DFT results

At the r2SCAN+D3(BJ) level, Ca<sub>4</sub>H<sub>6</sub>BrCl in C2/m, No. 12 shows an atomic volume of 14.2 Å³/atom.
According to OFR2, AgNiP in F-43m, No. 216 has an atomic volume of 14.8 Å³/atom.
According to vdW-DF-cx, SrZnSi in P6<sub>3</sub>/mmc, No. 194 has an electronic density of states near the Fermi level (within about 0.2 eV) of 0.238 states/eV per atom.
At the SevenNet-l3i5 (machine-learned potential) level, FeNbVO<sub>6</sub> in P1, No. 1 (remark: doubtful: it relaxed to a cell whose proportions differ from the given one's by over 8%) shows a G<sub>Hill</sub> of 43.21 GPa, a Hill Young's modulus E<sub>H</sub> of 111.5 GPa, a Hill-averaged Poisson ratio of 0.290, a longitudinal wave velocity of the polycrystalline aggregate of 5.773 km s⁻¹, a polycrystalline transverse sound velocity of 3.137 km s⁻¹ and a θ<sub>D</sub> from elastic constants of 449.9 K.
According to DD-RSH-CAM, Mg2SiO4 in Fd-3m (+1.5% uniaxial strain along [111]) has a calculated band gap E<sub>g</sub> of 9.02 eV. In experiments on unstrained Mg2SiO4 (forsterite, Pnma), the band gap is 8.7 eV (300 K, normal-incidence specular reflectance).
According to r²SCAN, KLiRbIrH<sub>6</sub> in F-43m, No. 216 (remark: without LO-TO splitting) has a top zone-centre optical mode of 2229 1/cm.
At the GGA-PBEsol level, TaTiPd<sub>2</sub>Cu<sub>2</sub>Al<sub>2</sub> in P-4m2, No. 115 (remark: without LO-TO splitting) shows a top zone-centre optical mode of 299 1/cm.
At the optB86b-vdW level, MgZr<sub>2</sub>Sn in P4/mmm, No. 123 shows an atomic volume of 21.4 Å³/atom.